With HSE06, we obtain for t-selenium a computed Eg of 1.71 eV. When Se (P3121) is measured, the band gap is 1.8 eV (0 K).